{"compound": "ordered Hf0.5Zr0.5O2", "space_group": "Pc, #7", "system": "oxygen vacancy adjacent to hafnium-site silicon, on the O sublattice with 2 Hf and 1 Zr neighbours, average bond length 2.11 Å, total magnetization 0 μB for q = +2 and 1 μB for q = +1", "method": "HISS", "remark": "one charge is never the lowest (negative U); the host also self-traps holes; such barriers missed their lab check, and real ones can be far lower", "Marcus capture barrier (hole capture at charge +1) [eV]": 2.31}
{"compound": "zincblende Si0.5Ge0.5", "system": "interstitial hydrogen atom adjacent to silicon-site carbon, ordered compound, not a random alloy, M_tot(q = +1) = 0 μB, M_tot(q = 0) = 1 μB", "method": "HISS", "remark": "the same atoms are lower as another defect; other motions may carry the capture; such barriers missed their lab check, and real ones can be far lower", "Marcus capture barrier (electron capture at charge +1) [eV]": 1.80}
{"compound": "monoclinic hafnia", "space_group": "P2_1/c, #14", "system": "oxygen vacancy adjacent to hafnium-site tungsten, 3-fold Hf-coordinated O site, mean distance 2.08 Å, total magnetic moment 3 μB for q = -1 and 2 μB for q = -2", "method": "DFT-HSE06", "remark": "the spin is unsure; the carrier changes its orbital on the way; such barriers missed their lab check, and real ones can be far lower", "Marcus capture barrier (electron capture at charge -1) [eV]": 0.01}
{"compound": "4H-silicon carbide", "system": "carbon vacancy adjacent to silicon-site phosphorus, kk configuration on the C and Si sublattices, M = 1 μ_B (q = +2) and 0 μ_B (q = +1), metastable structure at q = +1", "method": "HISS", "remark": "such barriers missed their lab check, and real ones can be far lower", "Marcus capture barrier (electron capture at charge +2) [eV]": 1.86, "classical capture barrier from the configuration-coordinate curves (hole capture at charge +1) [eV]": 0.33, "Marcus capture barrier (hole capture at charge +1) [eV]": 0.32}
{"compound": "diamond (carbon)", "system": "silver at a substitutional site, spin magnetic moments of 1 and 2 μB in charge states +2 and +1, respectively", "method": "DFT-r2SCAN", "remark": "the spin is unsure; the carrier changes its orbital on the way; such barriers missed their lab check, and real ones can be far lower", "Marcus capture barrier (hole capture at charge +1) [eV]": 0.00}
{"compound": "gallium(III) arsenide", "system": "arsenic vacancy adjacent to arsenic-site silicon, spin magnetic moments of 0 and 1 μB in charge states +2 and +1, respectively", "method": "DFT-HSE06", "remark": "one charge is never the lowest (negative U); other motions may carry the capture; such barriers missed their lab check, and real ones can be far lower", "Marcus capture barrier (electron capture at charge +2) [eV]": 0.11}
{"compound": "rutile titania", "space_group": "P4_2/mnm, #136", "system": "titanium-site platinum, spin magnetic moments of 0 and 1 μB in charge states 0 and -1, respectively", "method": "DFT-r2SCAN", "remark": "depends on the cell's size; the host also self-traps holes; from an extrapolated curve; such barriers missed their lab check, and real ones can be far lower", "Marcus capture barrier (hole capture at charge -1) [eV]": 1.34}
{"compound": "gallium(III) nitride", "system": "interstitial fluorine atom adjacent to a gallium vacancy, spin magnetic moments of 0 and 1 μB in charge states -2 and -3, respectively", "method": "DD-r²SCAN", "remark": "a lower electronic state was found; one charge is never the lowest (negative U); one vibration describes it poorly; from an extrapolated curve; such barriers missed their lab check, and real ones can be far lower", "Marcus capture barrier (electron capture at charge -2) [eV]": 0.49}
{"compound": "beta-gallium(III) oxide", "space_group": "C2/m, #12", "system": "oxygen vacancy adjacent to gallium-site zirconium, with the Ga site 6-coordinated by O (⟨d⟩ = 2.00 Å) and the O site 3-coordinated by Ga (⟨d⟩ = 1.87 Å), net spin moment 1 μ_B at q = +2, 0 μ_B at q = +1, q = +2 metastable", "method": "DFT-HSE06", "remark": "one charge is never the lowest (negative U); the pair isn't bound at some charges; such barriers missed their lab check, and real ones can be far lower", "Marcus capture barrier (electron capture at charge +2) [eV]": 0.31}
{"compound": "bixbyite In2O3", "space_group": "Ia-3", "system": "Se on O's site, net spin 1 μB at charge +5 and 0 μB at charge +4", "method": "DD-r²SCAN", "remark": "it has rearranged away from the named sites; one charge is never the lowest (negative U); an unsure charge correction; such barriers missed their lab check, and real ones can be far lower", "Marcus capture barrier (electron capture at charge +5) [eV]": 0.93}
{"compound": "monoclinic IGZO", "space_group": "P2/m, #10", "system": "indium-site tin adjacent to oxygen-site nitrogen, ordered cation sublattice, In site [6 O, avg. 2.19 Å] and O site [1 Ga + 3 In, avg. 2.15 Å], net moment 1 μB (charge +1) and 0 μB (charge 0)", "method": "DFT-r2SCAN", "remark": "the pair isn't bound at some charges; from an extrapolated curve; such barriers missed their lab check, and real ones can be far lower", "Marcus capture barrier (electron capture at charge +1) [eV]": 0.23, "classical capture barrier from the configuration-coordinate curves (hole capture at charge 0) [eV]": 0.12, "Marcus capture barrier (hole capture at charge 0) [eV]": 0.13}
{"compound": "silicon", "system": "silicon self-interstitial adjacent to gold at a substitutional site, total spin moment of 1 μB in the 0 charge state and 0 μB in the -1 charge state, with a metastable structure in the 0 charge state", "method": "HISS", "remark": "it has rearranged away from the named sites; one charge is never the lowest (negative U); other motions may carry the capture; one vibration describes it poorly; such barriers missed their lab check, and real ones can be far lower", "Marcus capture barrier (hole capture at charge -1) [eV]": 0.11}